Simulation summary

When the (131) surface of ScNiGe3 in Cmmm is calculated with PET-MAD, on structures that it relaxed and DFT didn't (remark: on (131), S next to Sc, H to Ni and Sc), the barrier to splitting adsorbed H2S by a learned potential, which relaxed the structures is 0.22 eV and the transition-state energy for splitting H2S by a learned potential, which relaxed the structures is -0.60 eV.